Calculations on tetragonal copper aluminum germanide (Cu₉Al₂Ge) in P4/mmm, no. 123 with DFT (r2SCAN) yield an average Bader charge of Cu of -0.34 e, an average Bader charge of Al of 1.61 e and an average Bader charge of Ge of -0.13 e.
With DFT (r2SCAN), we obtain for monoclinic samarium platinum oxide (Sm₅Pt₂O₁₂) in C2/m, no. 12 a cell volume per atom of 14 Å³ per atom.
With r2SCAN+rVV10, we obtain for orthorhombic rubidium gadolinium manganese sulfide (RbGdMnS₃) in Cmcm, no. 63 a max. atomic-sphere spin moment ms of 6.96 μ_B and a min E(other magnetic orders) − min E(altermagnetic orders) of -19 meV per magnetic atom.
With DFT (r2SCAN), we obtain for tetragonal scandium tin sulfide (Sc₅SnS₄) in I4/m, no. 87 an average Bader charge of Sc of 1.62 e, an average Bader charge of Sn of -1.72 e and an average Bader charge of S of -1.59 e.